Compound & Symmetry & Case & Theory & Substitution energy [eV] \\
\hline
GeSiCSn & P3m1 & Sb substituting for Sn, 1 in 9 & SevenNet-l3i5 (machine-learned potential) & 0.51 \\